* alpha-Al2O3 (R-3c), As_O center, global-minimum configuration found for each charge state: HSE06 (remark: the supercell may bias an open shell's anisotropy; not checked against measurements) slope of the defect formation energy versus biaxial strain in the (001) plane (tensile positive) for charge state 0 -527 meV/%, minimum ∂E_form/∂ε over orientations, uniaxial tension along [100] with lateral relaxation, charge state 0 -209 meV/%, strain sensitivity of the defect formation energy under [100] uniaxial tensile stress, signed maximum over orientations (q = 0) -173 meV/%
* otherwise clean Si(001)-(2×1) with a Ge top layer, reaction SiH3* → SiH2* + H* (decomposition of an adsorbed fragment; the group's H moves to a surface Ge atom that is three or more bonds from its site, and its Si atom bonds to a surface Ge atom that is two bonds from its site) at the two atoms of one dimer (Ge-SiH3 and Ge-H), cell cross-section 2.36 nm² parallel to the surface: transition-state theory on RPBE//r2SCAN+rVV10 (remark: r2SCAN+rVV10 missed its lab check on barriers; a state with two lone dangling bonds may have a lower, spin-polarized form) log10 k (k in s⁻¹) at 400 °C -0.1, log10 k (k in s⁻¹) at 600 °C 2.6, log10 k (k in s⁻¹) at 800 °C 4.3, log10 k (k in s⁻¹) at 1000 °C 5.5
* a-InGaZnO (In:Ga:Zn = 3:2:1), Ga atom (bonded to 4 O; 3.20 Å from the defect) at interstitial H (charge -1; as H on metal; nearest metals In at 1.7 Å, Zn at 2.8 Å, In at 3.1 Å, Ga at 3.2 Å and Ga at 3.2 Å): HSE06 on r2SCAN geometries (remark: such values missed their lab check; a learned potential made the glass; usually not the lowest form at this charge) C_Q (e²qQ/h) of ⁷¹Ga 16.7 MHz
* MgAl2O4 (amorphous), reaction Mg-O + H2O → Mg-OH + H-O of one molecule with one Mg-O bond, at a representative 2.05 Å Mg–O bond, with the attacked Mg coordinated by 5 O, and the leaving O by 3 Al and 1 Mg at 96°, 111° and 114° to that bond: rev-vdW-DF2 on r2SCAN+rVV10 geometries (remark: not checked against measurements; a learned potential made the glass; other bonds change too; the search is unsure in glasses with a metal) insertion energy of the intact molecule from the gas phase to a site beside the bond in the empty glass 1.23 eV
* Ca and Hf co-doped wurtzite Al0.75Sc0.25N (4.17% and 4.17% of cation sites, respectively), relaxed lattice parameters and positions (zero stress), one Al32Sc12Hf2Ca2N48 SQS, no configurational averaging: r2SCAN+rVV10 (remark: not checked against measurements) lattice parameter a 3.271 Å, c lattice parameter 5.023 Å
* 4H-SiC (P63mc), Ni_i center: r2SCAN with HSE06 band edges (remark: a lower state may be missing; a further charge may be stable; a charge may not be stable) max. stable charge state q 2 e
* single gas-phase pair of neutral Co and Te atoms, lowest-energy state found, zero impact parameter, as a function of c.m. collision energy: scalar-relativistic MP2 (remark: not checked against measurements) distance of closest approach r0 at E = 3 eV 1.755 Å, distance of closest approach r0 at E = 10 eV 1.561 Å, distance of closest approach r0 at E = 30 eV 1.351 Å, distance of closest approach r0 at E = 100 eV 1.094 Å
* NH2/NH-terminated amorphous Si3N4 (4.3 NH2/nm², 4.3 NH/nm²), reaction N-H* + Ru(EtCp)2 → N-Ru(EtCp)* + EtCpH (Ru(EtCp)2 = bis(ethylcyclopentadienyl)ruthenium) at a full inhibitor layer of HCOOH (bound by HCOOH + NH2* → CHO2* + NH3; 4.3 per nm²), 1.16 nm² periodic slab, gas held at 10 Pa: transition-state theory on HSE06-D3(BJ)//r2SCAN+rVV10 (remark: not checked against measurements; its edge-sharing tetrahedra may be unusually reactive; one patch of a glass that a learned potential made; the slab has a lower form; with estimated vibrations) log10 of the site-normalised net rate (s⁻¹) at 150 °C, parallel reactions not considered -25.6, log10 of the site-normalised net rate (s⁻¹) at 250 °C, parallel reactions not considered -21.0, log10 of the site-normalised net rate (s⁻¹) at 350 °C, parallel reactions not considered -17.9
* non-crystalline In-Ga oxide of metal composition In:Ga = 1:1, O vacancy (charge +1; the missing O was bonded to 2 In and 1 Ga; nearest metals In at 1.9 Å, In at 2.0 Å, Ga at 2.3 Å, Ga at 3.6 Å and Ga at 3.6 Å): r²SCAN (remark: not checked against measurements; a learned potential made the glass; this form is never the stable one in HSE06) standard deviation of the full EPR spectrum due to In, Ga and H hyperfine splittings 375.8 mT, standard deviation σ of the entire In, Ga and H hyperfine pattern in ESR after removing the nucleus with the largest contribution 101.6 mT, unpaired-spin participation ratio relative to the cell size (about 180 atoms) 0.048
* amorphous Ga2O3, O atom (bonded to 3 Ga; 3.89 Å from the defect) at an O vacancy holding two H (charge +2; as one H on metal and a hydroxyl; the missing O was bonded to 3 Ga; nearest metals Ga at 1.8 Å, Ga at 1.8 Å, Ga at 2.6 Å, Ga at 3.1 Å and Ga at 3.5 Å): r²SCAN (remark: such values missed their lab check; a learned potential made the glass) ¹⁷O quadrupolar coupling constant C_Q 4.32 MHz, ηQ 0.47
* a-InGaZnO (In:Ga:Zn = 2:3:1), interstitial H (charge -1; with two electrons trapped on metals): r²SCAN (remark: not checked against measurements; a learned potential made the glass; without the cell's charged background, about 0.2 eV higher per unit of positive charge; with the core hole its sign may differ; some sites may ionize in a larger cell; some sites include a lasting rearrangement of the glass; most sites are probably less stable than at charge +1) O 1s core-level shift ΔEB in the initial-state approximation, averaged over O within 4 Å of the defect excluding hydroxyl groups and referenced to those atoms without the defect (mean value for 8 sites) -0.10 eV, initial-state O 1s binding energy shift (averaged over non-hydroxyl O within 4 Å of the defect, relative to the same atoms in the defect-free structure, minimum of 8 sites) -0.28 eV, initial-state O 1s BE shift (avg. over non-OH O within 4 Å of the defect vs. same atoms without it, max. of 8 sites) 0.00 eV
* scission of chemisorbed CH2CCCCH2 into adsorbed CH2CC and adsorbed CH2C on CsCl-type RuSi(110) with Ru/Si termination: harmonic transition-state theory on rev-vdW-DF2 (remark: this method missed its lab check on barriers) decadic logarithm of the forward rate coefficient in s⁻¹ at 200 °C 5.4, decadic logarithm of the forward rate coefficient in s⁻¹ at 300 °C 6.8, decadic logarithm of the forward rate coefficient in s⁻¹ at 400 °C 7.9, log10(k_rev/s⁻¹) at 300 °C, per site at unit coverages 4.2, log10 of the reaction probability per incident gas molecule at 300 °C 0.0
* defect-free O site near the all-amorphous interface of Al2O3 on InGa3Zn2O8, 0.3 Å into the amorphous InGa3Zn2O8 from interface 1, total charge +1, reaction: O-H → H on another O, sought towards the channel's middle: r2SCAN + harmonic transition-state theory (remark: one path at one site in one model; only H's modes are counted; no tunnelling; not checked against measurements) forward kinetic isotope effect, kH/kD, at 125 °C 3.5, forward kinetic isotope effect, kH/kD, at 400 °C 2.3, deuterium kinetic isotope effect (kH/kD) for the backward reaction at 125 °C 3.5, deuterium kinetic isotope effect (kH/kD) for the backward reaction at 400 °C 2.3
* gas-phase dissociative electron attachment e⁻ + SeMe(NHMe) → Se(NHMe)⁻ + CH3: B2GP-PLYP-D3(BJ)//ωB97X-D3(BJ) (remark: not checked against measurements) thermochemical threshold Eth(0 K) 0.88 eV
* the gas-phase reaction ZnMe(NEt2) → Zn(NEt2) + Me: a collision-limit estimate on ωB97M-V//PBE0-D3(BJ) (remark: not checked against measurements) upper-limit estimate of log10(k∞ / s⁻¹) at T = 200 °C -17.6, upper-limit estimate of log10(k∞ / s⁻¹) at T = 300 °C -11.3, upper-limit estimate of log10(k∞ / s⁻¹) at T = 400 °C -6.9
* the reaction Ru(dmbd)(CO)3* → Ru(dmbd)(CO)2* + CO* on Ru(10-11), dmbd: 2,3-dimethylbutadiene: harmonic transition-state theory on rev-vdW-DF2 (remark: this method missed its lab check on barriers; it probably has a faster way to split) decadic logarithm of the forward rate coefficient in s⁻¹ at 200 °C 12.5, decadic logarithm of the forward rate coefficient in s⁻¹ at 300 °C 12.6, decadic logarithm of the forward rate coefficient in s⁻¹ at 400 °C 12.6, log10(k_rev/s⁻¹) at 300 °C, per site at unit coverages 6.8, log10 of the reaction probability per incident gas molecule at 300 °C 0.0
* unsupported 8-cation-layer Hf0.5Zr0.5O2 (101) slab cleaved from the tetragonal P42/nmc phase, Miller indices referred to a 3.6 × 3.6 × 5.2 Å cell, alternating Hf and Zr planes, clean surface: r2SCAN+rVV10 (remark: the same calculation in HSE06 missed its lab check; the k-mesh can miss a band edge) depth of the bulk valence band maximum below the average of the two surface vacuum levels 7.62 eV
* methylated amorphous SiO2 (a model of SiOCH), with 2.8 Si-CH3 and 1.4 OH per nm², carrying the product of O-H* + Ru(EtCp)(dmpd) → O-Ru(EtCp)* + Hdmpd, reaction Ru(EtCp)* + H2 → RuH(EtCp)* + H* (with that H on an atom that held the fragment), 1.45 nm² cell, gas at 10 Pa: transition-state theory on rev-vdW-DF2//r2SCAN+rVV10 (remark: not checked against measurements; one patch of a glass that a learned potential made; the precursor's own reaction is doubtful; the product can fall back, so it assumes a further step that takes 1 s; the slab may have a lower form) log10 of the site-normalised net rate (s⁻¹) at 150 °C, parallel reactions not considered -17.3, log10 of the site-normalised net rate (s⁻¹) at 250 °C, parallel reactions not considered -16.0, log10 of the site-normalised net rate (s⁻¹) at 350 °C, parallel reactions not considered -15.1, log10 of the site-normalised net rate (s⁻¹) at 450 °C, parallel reactions not considered -14.4
* a-In2O3, In atom (bonded to 4 O; to 5 O without the defect; 2.39 Å from the defect) at an O vacancy holding one H (charge +1; as H on metal; the missing O was bonded to 3 In; nearest metals In at 1.9 Å, In at 2.3 Å, In at 2.4 Å, In at 3.4 Å and In at 4.0 Å): LAK on r2SCAN geometries (remark: such values missed their lab check, which had only other elements; a learned potential made the glass) ¹¹⁵In quadrupolar coupling constant C_Q 245 MHz
* W (Im-3m), randomly placed P atoms on W sites, 12.0 per 100 lattice sites: PBEsol ρ_calc 18.1 g cm⁻³, volume change relative to the perfect crystal with the same number of lattice sites (uncertainty at least 0.5 percentage points) -2.5 %
* Al (Fm-3m), cleavage along a (111) plane doped with As at Al sites, 1 As per 4 primitive in-plane unit cells (planar density 3.63 × 10¹⁴ cm⁻²), electrically neutral cell, fracture plane between layers initially 2.30 Å apart: r2SCAN+rVV10 on r2SCAN geometries (remark: not checked against measurements) ideal work of separation to form two relaxed surfaces 1.724 J/m2
* bare NiSi(010), in the setting Pnma, whose b is the shortest axis, C atom (in C3NiO3; bonded to O and Ni; one of 2 alike) of reacted Ni(CO)4 (split into C3NiO3 (on Ni and Si) and CO (on Ni)), coverage 0.89 per nm²: r2SCAN on r2SCAN+rVV10 geometries (remark: the thin slab distorts; the surface is metastable, as it has a lower form; other products may be lower) Bader effective charge of carbon in the ground state 0.99 e, Bader charge of C with the core hole (hole charge included) 0.32 e, screening electrons gained by the adsorbate with the core hole (Bader count, which overstates charge transfer) 0.98
* CH3CH2I adsorbed on Mo(110) precovered with 2.9 (CH3)3CN per nm², 1.75 nm² cell: rev-vdW-DF2 (remark: this method missed its lab check on clean surfaces; the clean surface's cell may differ in width) ΔΔE_ads vs. clean surface (positive = weaker binding) 0.42 eV
* aminated m-HfO2(001) (3.8 μ-NH2 and 3.8 μ-OH per nm²), reaction N-H* + SiMe3(NMe2) → N-SiMe3* + HNMe2 (SiMe3(NMe2) = (dimethylamino)trimethylsilane), cell footprint 1.06 nm²: ωB97M-V//r2SCAN+rVV10 (remark: not checked against measurements; the slab has a lower form) reaction energy before product desorption, relative to the separated reactants -0.76 eV, ΔE, separated reactants → separated products -0.34 eV, byproduct desorption energy, E_des 0.42 eV